First-principles data

HSE06 hybrid DFT gives tetragonal BeHg2S4Zn (I-4, No. 82) a theoretical E_gap of 2.07 eV.